1. a-La2Si2O7, reaction La-O + HBr → La-Br + H-O of one molecule with one La-O bond, single site chosen for a low-energy product: bond length 2.64 Å, La under attack bound to 9 O, departing O bound to 3 La with angles of 95° and 138° to that bond: r2SCAN+rVV10 (remark: this method missed its lab check on reaction energies; a learned potential made the glass; other bonds change too; the search is unsure in glasses with a metal; the molecule falls apart with no barrier; the attacked bond doesn't fully break) ΔG_r (T = 25 °C, p_i = 1 bar for every gas) -1.36 eV, ΔG_r (T = 400 °C, p_i = 1 bar for every gas) -0.78 eV, ΔG_r (T = 900 °C, p_i = 1 bar for every gas) -0.04 eV
2. SiO2 in a low-density amorphous state, reaction Si-O + H2 → Si-H + H-O of one molecule with one Si-O bond, for one representative 1.61 Å Si–O bond, attacked Si coordinated by 4 O, leaving O by 2 Si, Si–O–Si angle 146°: r2SCAN+rVV10 (remark: this method missed its lab check on reaction energies; the glass is a bond-switching model; the attacked bond doesn't fully break) ΔG_r (T = 25 °C, p_i = 1 bar for every gas) 2.25 eV, ΔG_r (T = 400 °C, p_i = 1 bar for every gas) 2.71 eV, ΔG_r (T = 900 °C, p_i = 1 bar for every gas) 3.33 eV
3. a-La2Hf2O7, reaction Hf-O + H2 → Hf-H + H-O of one molecule with one Hf-O bond, at one 2.15 Å bond picked for a low transition state and for a low product, with the attacked Hf bonded to 6 O, and the leaving O to 2 Hf and 2 La at angles of 90°, 123° and 126° to the bond: r2SCAN+rVV10 (remark: this method missed its lab check on reaction energies; a learned potential made the glass; other bonds change too; the search is unsure in glasses with a metal; the energy may include a settling of the glass) ΔG_r (T = 25 °C, p_i = 1 bar for every gas) 0.50 eV, ΔG_r (T = 400 °C, p_i = 1 bar for every gas) 1.01 eV, ΔG_r (T = 900 °C, p_i = 1 bar for every gas) 1.68 eV